wurtzite AlN (P63mc), interstitial As, neutral, 1 unpaired electron, 1e20 defects/cm³, 300 K, relaxation-time approximation | r²SCAN + T-matrix and Boltzmann transport (remark: this method missed its lab check; leaves out scattering by the defect's spin or reorientation) | vibrational frequency below which modes carry 50% of the phonon heat flux: 4.3 THz | phonon MFP at 50% thermal conductivity accumulation: 99 nm
β-Ga2O3 (C2/m), vanadium incorporated on the gallium sublattice, Ga_oct site, q = +2, 1×10²⁰ defects cm⁻³, T = 300 K, RTA without phonon-electron scattering | HSE06 (partly with r²SCAN force constants) + T-matrix and Boltzmann transport (remark: the same calculation in r2SCAN missed its lab check on dopants that give free carriers; the defect's scattering is probably a little low; the change in the bonds probably reaches beyond the atoms calculated) | vibrational frequency below which modes carry 50% of the phonon heat flux: 2.0 THz | phonon MFP at 50% thermal conductivity accumulation: 64 nm
wurtzite InN (P63mc), vacancy on N's site, charge +1, no free-carrier scattering, 1e20 defects/cm³, 300 K, relaxation-time approximation | r²SCAN + T-matrix and Boltzmann transport (remark: this method missed its lab check on dopants that give free carriers; the defect's scattering is probably a little low; a lower structure may have been missed; this charge state may not be the stable one) | vibrational frequency below which modes carry 50% of the phonon heat flux: 1.4 THz | phonon MFP at 50% thermal conductivity accumulation: 180 nm
diamond-cubic Ge (Fd-3m), Ir on Ge's site, neutral, 1 unpaired electron, 1e20 defects/cm³, 300 K, relaxation-time approximation | HSE06 (partly with r²SCAN force constants) + T-matrix and Boltzmann transport (remark: the same calculation in r2SCAN missed its lab check; leaves out scattering by the defect's spin or reorientation; from a small supercell, whose images affect the defect strongly) | vibrational frequency below which modes carry 50% of the phonon heat flux: 0.98 THz | phonon MFP at 50% thermal conductivity accumulation: 480 nm
c-In2O3, molybdenum incorporated on the indium sublattice (MoIn), C2 In site, charge state +2, 1 unpaired electron, phonon scattering by free carriers neglected, 1e20 cm⁻³ defects, 300 K, relaxation-time approximation | HSE06 (partly with r²SCAN force constants) + T-matrix and Boltzmann transport (remark: the same calculation in r2SCAN missed its lab check on dopants that give free carriers; the defect's scattering is probably a little low; leaves out scattering by the defect's spin or reorientation) | vibrational frequency below which modes carry 50% of the phonon heat flux: 1.4 THz | phonon MFP at 50% thermal conductivity accumulation: 120 nm
GaN, nickel incorporated on the gallium sublattice (NiGa), 300 K, defect conc. 1E20/cm3, q = -1, 2 unpaired e⁻, relaxation-time approx., excl. free-carrier scattering | HSE06 (partly with r²SCAN force constants) + T-matrix and Boltzmann transport (remark: the same calculation in r2SCAN missed its lab check on dopants that give free carriers; the defect's scattering is probably a little low; leaves out scattering by the defect's spin or reorientation; from a small supercell, whose images affect the defect strongly) | vibrational frequency below which modes carry 50% of the phonon heat flux: 2.7 THz | phonon MFP at 50% thermal conductivity accumulation: 230 nm
ZnSe, aluminum incorporated on the zinc sublattice (AlZn), charge state +1, free-carrier scattering neglected, defect concentration 1 × 10²⁰ cm⁻³, T = 300 K, RTA | HSE06 (partly with r²SCAN force constants) + T-matrix and Boltzmann transport (remark: the same calculation in r2SCAN missed its lab check on dopants that give free carriers; the defect's scattering is probably a little low) | vibrational frequency below which modes carry 50% of the phonon heat flux: 1.3 THz | phonon MFP at 50% thermal conductivity accumulation: 110 nm
GaInZnO4 (R3m), lead incorporated on the gallium sublattice (PbGa), ordered model, q = +1, n_def = 1×10²⁰ cm⁻³, T = 300 K, BTE-RTA without phonon-carrier scattering | PBEsol (partly with r²SCAN force constants) + T-matrix and Boltzmann transport (remark: the same calculation in r2SCAN missed its lab check on dopants that give free carriers; the defect's scattering is probably a little low; the real, disordered material conducts heat much less well) | vibrational frequency below which modes carry 50% of the phonon heat flux: 1.3 THz | phonon MFP at 50% thermal conductivity accumulation: 200 nm
cubic diamond (C), tungsten substitutional (WC), 1E20 defects/cm3 of charge +2, W relaxes away from the ideal site, no phonon scattering by carriers, single-mode RTA, 300 K | PBEsol (partly with r²SCAN force constants) + T-matrix and Boltzmann transport (remark: the same calculation in r2SCAN missed its lab check on dopants that give free carriers; from a small supercell, whose images affect the defect strongly) | vibrational frequency below which modes carry 50% of the phonon heat flux: 12 THz | phonon MFP at 50% thermal conductivity accumulation: 93 nm